DFT results

We ran r²SCAN+rVV10 on Cu$_2$InAlSeS$_3$ (space group #1) and found that its B$_0$ is 80 GPa.
When the (110) surface of UAu4 (space group I4/m) is calculated with RPBE, the ΔE_H (RPBE) is 0.23 eV, the E$_{ads}$ of OH (RPBE) is -0.43 eV and the RPBE ΔΔE_ads (H − OH) is 0.66 eV.
We ran r2SCAN on Ho$_2$Cu$_2$Zn (space group #127) (remark: 4f moments left out) and found that its magnetization M is 0.00 μ_B/atom.
We ran r²SCAN+rVV10 on the (010) surface of Tm2Te5 (space group Cmcm) and found that its surface energy is 0.19 J/m².
When Rb$_2$(SeH)I (space group #11) is calculated with r²SCAN+rVV10, the magnetization M is 0.00 μ_B/atom.
We ran r2SCAN on Ti7TaC8 (space group Fm-3m) and found that its calculated bandgap energy is 0.00 eV.
We ran r²SCAN, without spin-orbit coupling, over all directions on LiGe$_2$N$_3$ (space group #36) and found that its electron effective mass is 0.32 mₑ.
We ran r²SCAN+rVV10 on U$_2$PdC$_2$ (space group #139) (face: (0 0 1)) and found that its γ_(001) for the most stable termination is 1.65 J/m² and its Φ_(001) (most stable termination) is 2.45 eV.